{"formula": "ordered Mg0.5Zn0.5O", "sg": "Cm, no. 8", "xc": "DFT (PBE)", "energy of mixing from ZnO and MgO in the P63mc structure [meV/atom]": -6.910}